DFT results

Task: estimate the r2SCAN on HSE06 geometries result for Fe on Ga's site next to Zn on Ga's site in beta-Ga2O3 [C2/m] (charge 0, spin 2, on the Ga site with 4 O at a mean 1.84 Å and the Ga site with 6 O at a mean 2.00 Å, about C1 symmetry, nucleus: Fe with 6 O at 1.75 to 2.13 Å, part of the defect and with the most spin).
Answer: net unpaired spin inside the atomic Voronoi polyhedron 3.399 electrons

Task: estimate the DFT-PBEsol result for a single Hf adatom on Rh(110) (remark: the same calculation in r2SCAN+rVV10 missed its lab check on metal adatoms; one such structure, met by chance).
Answer: adsorption energy from the free atom, once it has entered or rearranged the surface -9.282 eV

Task: estimate the hybrid DFT (HSE06) result for Sb on Si's site in Si2N2O [Cmc21] (net spin 0 μB at charge +1 and 1 μB at charge 0) (remark: such energies were too low in their lab check).
Answer: E_em for electron capture at q = +1 (vertical, if radiative) 1.73 eV, Franck-Condon photoionization energy for electron release from charge 0 5.20 eV, vertical emission energy for radiative hole capture at charge state 0 1.40 eV and vertical absorption energy for exciting a valence band electron to the defect at charge +1 4.86 eV

Q: What does HSE06 ΔSCF on r2SCAN+rVV10 geometries give for a surface O atom (bonded to 2 Hf, and to Hf of the adsorbate; 0.2 Å below the adsorbate-free surface's top heavy atom) beside reacted Hf(NMe2)4 (turned into C8H25HfN4 (with H from the slab, on N and O)) on aminated m-HfO2(001) with 3.8 bridging NH2/nm² and 3.8 bridging OH/nm² (coverage 0.95 per nm²) (remark: its lab check passed, but had no case like this; the surface is metastable, as it has a lower form; other products may be lower)?
A: The O 1s BE (vs. E_vac of the adsorbate-free surface, one-point calibration to experiment) is 534.21 eV and the O 1s relative binding energy (substrate line set to zero) is -0.48 eV.

Q: What does transition-state theory on r2SCAN+rVV10 give for the etch step (*Ge)(*GeH)Ge(OH)2 + H2O(g) + NH3(g) → (*Ge)Ge(OH)3 + *GeH2 + NH3(g) (H2O breaking the Ge-Ge chain bond, with NH3 as the proton's relay; once the site has reacted with 1 H2O) on Ge(110), with one H on each top Ge atom (1.36 nm² cell) (remark: this method missed its lab check on barriers)?
A: The log10 of the forward rate constant (s⁻¹) at 25 °C, starting from the adsorbed reactant is -13.3, the log10 of the forward rate constant (s⁻¹) at 250 °C, starting from the adsorbed reactant is -2.4 and the log10 of the forward rate constant (s⁻¹) at 600 °C, starting from the adsorbed reactant is 3.4.

Task: estimate the LAK ΔSCF on r2SCAN geometries result for a Ga atom (neighbours O at 1.84, 1.85, 1.87 and 1.89 Å; nearest metal Ga at 3.17 Å; 3.3 Å from the defect) at interstitial H (charge +1; as a hydroxyl; nearest metals Ga at 2.4 Å, Ga at 2.5 Å, Ga at 2.6 Å, Ga at 2.8 Å and Ga at 3.1 Å) in amorphous In-Ga oxide (In:Ga = 1:5) (remark: not checked against measurements; a learned potential made the glass; includes a lasting rearrangement of the glass; without the cell's charged background, about 0.2 eV higher per unit of positive charge).
Answer: Ga 2p binding energy relative to the average for gallium in the defect-free film 0.01 eV

Task: estimate the hybrid DFT (HSE06) result for Al on La's site next to Sr on La's site in hexagonal La2O3 [P-3m1] (charge 0, spin 1/2, about C1 symmetry, nucleus: La with 7 O at 2.35 to 2.76 Å, 2.75 Å from the atom with the most spin) (remark: a lower, rearranged state exists; the isotropic part lacks core polarization).
Answer: smallest-magnitude principal value of the HFC tensor A(¹³⁹La) -17.8 MHz, intermediate-magnitude principal value of the HFC tensor A(¹³⁹La) -18.9 MHz and largest-magnitude principal value of the ¹³⁹La hyperfine tensor -19.3 MHz

Q: What does DFT (LDA) give for polar orthorhombic HfO2 (space group Pca2_1) with 6.25% of the cations replaced by Al and 3.12% by W (stress-free, one quasi-random Hf29Al2WO64 cell, uniform polarization reversal with the polar and spacer layers swapping roles) (remark: not checked against measurements)?
A: The switching barrier E_b is 89.2 meV per formula unit, the relative energy of the reversed state (initial state = 0, dopants not redistributed) is 10.3 meV per formula unit and the switched charge density along c divided by two (P_s) is 52.3 μC cm⁻².